compound, system, theory, remark, Cl-Hf separation at the saddle point (bond formed in the reaction) [angstrom], Ti-F separation at the saddle point (bond formed in the reaction) [angstrom], interatomic Ti-Cl distance in the activated complex (bond cleaved by the reaction) [angstrom], interatomic F-Hf distance in the activated complex (bond cleaved by the reaction) [angstrom], ν_imag of the transition state (lower bound) [cm⁻¹]
amorphous HfF4 (a-HfF4), "ligand transfer F* + TiCl4 → Cl* + TiFCl3, which hands Cl to a top Hf atom (originally bonded to 6 F), 1.39 nm² surface cell", r²SCAN+rVV10, one site of one small amorphous model, 2.45, 1.94, 2.72, 2.13, 24